DFT results

brushite CaHPO4·2H2O was studied in r2SCAN and r2SCAN+rVV10 (remark: signs depend on the cell's orientation), where its Pockels coefficient (r33) equals -1.50 pm/V, its Pockels coefficient (r51) equals 0.55 pm/V, its Pockels coefficient (r42) equals -0.54 pm/V, its Pockels coefficient (r31) equals 0.52 pm/V, its Pockels coefficient (r13) equals 0.48 pm/V and its Pockels coefficient (r11) equals 0.32 pm/V.
BeZnTe2 (Pmn21) was studied in r2SCAN and r2SCAN+rVV10 (remark: signs depend on the cell's orientation), where its Pockels coefficient (r23) equals -1.67 pm/V, its Pockels coefficient (r42) equals -1.64 pm/V, its Pockels coefficient (r51) equals 1.54 pm/V, its Pockels coefficient (r13) equals 1.51 pm/V and its Pockels coefficient (r33) equals 0.02 pm/V.
Within r²SCAN, Zn2MgSe3 (Cc) (remark: signs depend on the cell's orientation) is found to have a Pockels coefficient (r33) of 2.23 pm/V, a Pockels coefficient (r62) of 1.50 pm/V, a Pockels coefficient (r11) of -1.47 pm/V, a Pockels coefficient (r21) of 1.46 pm/V, a Pockels coefficient (r42) of -1.09 pm/V and a Pockels coefficient (r23) of -1.06 pm/V.
InGa2N3 (Cc) was studied in r²SCAN (remark: signs depend on the cell's orientation), where its Pockels coefficient (r23) equals 0.44 pm/V, its Pockels coefficient (r42) equals 0.43 pm/V, its Pockels coefficient (r31) equals -0.06 pm/V and its Pockels coefficient (r53) equals 0.02 pm/V.
Within r2SCAN and r2SCAN+rVV10, ZrAg4Se4 (I-42m) (remark: signs depend on the cell's orientation) is found to have a Pockels coefficient (r41) of -1.11 pm/V and a Pockels coefficient (r63) of -0.82 pm/V.
Within r2SCAN and r2SCAN+rVV10, Ga2TeSeS (Cc) (remark: signs depend on the cell's orientation) is found to have a Pockels coefficient (r33) of 4.20 pm/V, a Pockels coefficient (r13) of -3.43 pm/V, a Pockels coefficient (r11) of 2.70 pm/V, a Pockels coefficient (r23) of -1.76 pm/V, a Pockels coefficient (r51) of -1.53 pm/V and a Pockels coefficient (r42) of -1.41 pm/V.
Within r²SCAN, MgBeSe2 (Cm) (remark: signs depend on the cell's orientation) is found to have a Pockels coefficient (r42) of -0.69 pm/V, a Pockels coefficient (r23) of -0.55 pm/V, a Pockels coefficient (r11) of 0.30 pm/V, a Pockels coefficient (r62) of -0.27 pm/V, a Pockels coefficient (r33) of -0.23 pm/V and a Pockels coefficient (r13) of -0.09 pm/V.
Within r2SCAN and r2SCAN+rVV10, NbCu3Te2Se2 (Cmm2) (remark: signs depend on the cell's orientation) is found to have a Pockels coefficient (r51) of -1.77 pm/V, a Pockels coefficient (r13) of -1.30 pm/V, a Pockels coefficient (r33) of 0.96 pm/V, a Pockels coefficient (r23) of 0.71 pm/V and a Pockels coefficient (r42) of 0.54 pm/V.